DFT results

Task: estimate the r²SCAN result for t-ZrO2:Sr (P42/nmc) with 3.12% Sr on the cation sublattice and 1.56% charge-compensating V_O on the O sublattice (Zr31SrO63 SQS supercell, one configuration, matched to the polar phase's (001) plane at -3% biaxial strain, own lowest-energy orientation) (remark: the same calculation in r2SCAN+rVV10 missed its lab check).
Answer: relative energy with respect to the ferroelectric Pca2_1 film -5.6 meV per formula unit

Q: What does r²SCAN+rVV10 give for antipolar orthorhombic (Pbca) HfO2 with Si on 6.25% of the cation sites (clamped to the polar phase's (001) plane at +1% biaxial strain, in its own lowest orientation, one quasi-random Hf30Si2O64 cell) (remark: not checked against measurements; the polar phase is strongly distorted)?
A: The relative energy with respect to the ferroelectric Pca2_1 film is 31.1 meV per formula unit.

Q: What does r²SCAN+rVV10 give for polar orthorhombic (Pca21) ZrO2 with Al on 6.25% of the cation sites and compensating vacancies on 1.56% of the O sites (clamped to the polar phase's (111) plane at +2% biaxial strain, in its own lowest orientation, one quasi-random Zr30Al2O63 cell) (remark: not checked against measurements; the polar phase is strongly distorted; the best-oriented polar phase is strongly distorted)?
A: The relative energy with respect to the ferroelectric Pca2_1 film is 0.0 meV per formula unit.

Task: estimate the HSE06 on r²SCAN+rVV10 geometries result for Ba-doped polar orthorhombic ZrO2 (Pca2₁) with Ba on 3.12% of cation sites and charge-compensating vacancies on 1.56% of O sites (Zr31BaO63 SQS supercell, one configuration, matched to the polar phase's (111) plane at +2% biaxial strain, own lowest-energy orientation) (remark: not checked against measurements).
Answer: relative energy with respect to the ferroelectric Pca2_1 film 0.0 meV per formula unit

Task: estimate the LDA result for monoclinic ZrO2, space group P21/c (lattice-matched to the polar phase's (001) plane under 0% biaxial strain, in its own preferred orientation by energy) (remark: not checked against measurements).
Answer: relative energy with respect to the ferroelectric Pca2_1 film -35.6 meV per formula unit

Task: estimate the LDA result for non-ferroelectric orthorhombic HfO2 with Pbcn symmetry (lattice-matched to the polar phase's (001) plane under -1% biaxial strain, in its own preferred orientation by energy) (remark: not checked against measurements).
Answer: relative energy with respect to the ferroelectric Pca2_1 film 114.1 meV per formula unit

Q: What does r²SCAN give for t-Hf0.5Zr0.5O2:Gd (P42/nmc) with 6.25% Gd on the cation sublattice and 1.56% charge-compensating V_O on the O sublattice (Hf15Zr15Gd2O63 SQS supercell, one configuration, matched to the polar phase's (001) plane at -2% biaxial strain, own lowest-energy orientation) (remark: the same calculation in r2SCAN+rVV10 missed its lab check; the tetragonal cell has distorted in this method)?
A: The relative energy with respect to the ferroelectric Pca2_1 film is 10.5 meV per formula unit.

Task: estimate the r²SCAN result for Mg-doped antipolar orthorhombic Pbca HfO2 with 3.12% Mg on the cation sites and 1.56% charge-compensating O vacancies on the O sites (Hf31MgO63 SQS supercell, one configuration, matched to the polar phase's (111) plane at +1% biaxial strain, own lowest-energy orientation) (remark: not checked against measurements).
Answer: relative energy with respect to the ferroelectric Pca2_1 film -6.2 meV per formula unit

Task: estimate the PBEsol result for La-doped polar orthorhombic Hf0.5Zr0.5O2 (Pca2₁) with La on 6.25% of cation sites and charge-compensating vacancies on 1.56% of O sites (Hf15Zr15La2O63 SQS supercell, one configuration, matched to the polar phase's (111) plane at -3% biaxial strain, own lowest-energy orientation) (remark: not checked against measurements).
Answer: relative energy with respect to the ferroelectric Pca2_1 film -1.3 meV per formula unit

Q: What does HSE06 on r²SCAN+rVV10 geometries give for Y-doped polar orthorhombic Hf0.5Zr0.5O2 (Pca2₁) with Y on 6.25% of cation sites and charge-compensating vacancies on 1.56% of O sites (Hf15Zr15Y2O63 SQS supercell, one configuration, matched to the polar phase's (001) plane at -3% biaxial strain, own lowest-energy orientation) (remark: not checked against measurements)?
A: The relative energy with respect to the ferroelectric Pca2_1 film is -63.6 meV per formula unit.

Task: estimate the PBEsol result for Pca2₁ HfO2 with 6.25% Ce on the cation sites (Hf30Ce2O64 SQS supercell, one configuration, matched to the polar phase's (111) plane at -2% biaxial strain, own lowest-energy orientation) (remark: not checked against measurements).
Answer: relative energy with respect to the ferroelectric Pca2_1 film -0.4 meV per formula unit

Q: What does LDA give for polar orthorhombic (Pca21) Hf0.5Zr0.5O2 with Ge on 6.25% of the cation sites (clamped to the polar phase's (001) plane at 0% biaxial strain, in its own lowest orientation, one quasi-random Hf15Zr15Ge2O64 cell) (remark: not checked against measurements)?
A: The relative energy with respect to the ferroelectric Pca2_1 film is 0.0 meV per formula unit.

Task: estimate the HSE06 on r²SCAN+rVV10 geometries result for non-polar orthorhombic (Pbcn) HfO2 with Ba on 3.12% of the cation sites and compensating vacancies on 1.56% of the O sites (clamped to the polar phase's (001) plane at +1% biaxial strain, in its own lowest orientation, one quasi-random Hf31BaO63 cell) (remark: not checked against measurements).
Answer: relative energy with respect to the ferroelectric Pca2_1 film 34.6 meV per formula unit

Q: What does r²SCAN give for polar orthorhombic (Pca21) HfO2 with Ca on 3.12% of the cation sites and compensating vacancies on 1.56% of the O sites (clamped to the polar phase's (001) plane at -3% biaxial strain, in its own lowest orientation, one quasi-random Hf31CaO63 cell) (remark: not checked against measurements)?
A: The relative energy with respect to the ferroelectric Pca2_1 film is -62.0 meV per formula unit.

Task: estimate the HSE06 on r²SCAN+rVV10 geometries result for Al-doped polar orthorhombic HfO2 (Pca2₁) with Al on 6.25% of cation sites and charge-compensating vacancies on 1.56% of O sites (Hf30Al2O63 SQS supercell, one configuration, matched to the polar phase's (111) plane at +2% biaxial strain, own lowest-energy orientation) (remark: not checked against measurements).
Answer: relative energy with respect to the ferroelectric Pca2_1 film 0.0 meV per formula unit

Q: What does HSE06 on r²SCAN+rVV10 geometries give for t-phase ZrO2 (space group P42/nmc) with 6.25 cation% Ge (Zr30Ge2O64 SQS supercell, one configuration, matched to the polar phase's (111) plane at +2% biaxial strain, own lowest-energy orientation) (remark: the same calculation in r2SCAN+rVV10 missed its lab check; the polar phase is strongly distorted; the tetragonal cell is distorted, and is tetragonal only on average)?
A: The relative energy with respect to the ferroelectric Pca2_1 film is -17.3 meV per formula unit.

Task: estimate the LDA result for t-ZrO2:Gd (P42/nmc) with 6.25% Gd on the cation sublattice and 1.56% charge-compensating V_O on the O sublattice (Zr30Gd2O63 SQS supercell, one configuration, matched to the polar phase's (001) plane at -1% biaxial strain, own lowest-energy orientation) (remark: the same calculation in r2SCAN+rVV10 missed its lab check).
Answer: relative energy with respect to the ferroelectric Pca2_1 film -22.2 meV per formula unit

Task: estimate the r²SCAN result for Ca-doped polar orthorhombic ZrO2 (Pca2₁) with Ca on 3.12% of cation sites and charge-compensating vacancies on 1.56% of O sites (Zr31CaO63 SQS supercell, one configuration, matched to the polar phase's (001) plane at 0% biaxial strain, own lowest-energy orientation) (remark: not checked against measurements).
Answer: relative energy with respect to the ferroelectric Pca2_1 film 0.0 meV per formula unit

Q: What does HSE06 on r²SCAN+rVV10 geometries give for polar orthorhombic (Pca21) Hf0.5Zr0.5O2 with Ti on 6.25% of the cation sites (clamped to the polar phase's (111) plane at -1% biaxial strain, in its own lowest orientation, one quasi-random Hf15Zr15Ti2O64 cell) (remark: not checked against measurements)?
A: The relative energy with respect to the ferroelectric Pca2_1 film is 0.0 meV per formula unit.

Q: What does PBEsol give for HfO2, orthorhombic Pbca, antipolar, V_O site fraction 1.56%, uncompensated (epitaxially matched to polar-phase (111) at +2% in-plane biaxial strain, oriented to minimize its own energy, Hf32O63 cell) (remark: not checked against measurements)?
A: The relative energy with respect to the ferroelectric Pca2_1 film is -7.7 meV per formula unit.

Task: estimate the PBEsol result for t-Hf0.5Zr0.5O2:Ca (P42/nmc) with 3.12% Ca on the cation sublattice and 1.56% charge-compensating V_O on the O sublattice (Zr16Hf15CaO63 SQS supercell, one configuration, matched to the polar phase's (111) plane at +1% biaxial strain, own lowest-energy orientation) (remark: the same calculation in r2SCAN+rVV10 missed its lab check).
Answer: relative energy with respect to the ferroelectric Pca2_1 film 28.7 meV per formula unit

Task: estimate the r²SCAN+rVV10 result for t-phase Hf0.5Zr0.5O2 (space group P42/nmc) with 6.25 cation% Ce (Hf15Zr15Ce2O64 SQS supercell, one configuration, matched to the polar phase's (001) plane at -2% biaxial strain, own lowest-energy orientation) (remark: this method missed its lab check).
Answer: relative energy with respect to the ferroelectric Pca2_1 film 33.1 meV per formula unit

Task: estimate the r²SCAN result for monoclinic (P21/c) ZrO2 with Ti on 6.25% of the cation sites (clamped to the polar phase's (001) plane at -2% biaxial strain, in its own lowest orientation, one quasi-random Zr30Ti2O64 cell) (remark: not checked against measurements).
Answer: relative energy with respect to the ferroelectric Pca2_1 film -45.5 meV per formula unit

Task: estimate the PBEsol result for Mg-doped polar orthorhombic Hf0.5Zr0.5O2 (Pca2₁) with Mg on 3.12% of cation sites and charge-compensating vacancies on 1.56% of O sites (Zr16Hf15MgO63 SQS supercell, one configuration, matched to the polar phase's (111) plane at 0% biaxial strain, own lowest-energy orientation) (remark: not checked against measurements).
Answer: relative energy with respect to the ferroelectric Pca2_1 film 0.0 meV per formula unit